Computed values

4H-SiC in P6$_{3}$mc, #186, aluminum–fluorine defect pair ($\mathrm{Al_{Si}}$–$\mathrm{F_{C}}$), 4H polytype, charge +1, spin 1/2, on the hexagonal site of Si and the quasi-cubic site of C, about Cs symmetry, nucleus: Si with 4 C at 1.84 to 1.90 Å, 3.15 Å from the atom with the most spin; PBEsol on HSE06 geometries (remark: this charge is never the stable one; the isotropic part lacks core polarization); ²⁹Si a$_{iso}$: -89.9 MHz; ²⁹Si anisotropic HFCC A$_{aniso}$ (A∥ = A$_{iso}$ + 2A_aniso): -1.60 MHz